{"compound": "tetragonal TaCs2OCl5", "space_group": "I4mm", "method": "evGW0@PBEsol", "calculated minimum direct energy gap [eV]": 6.179}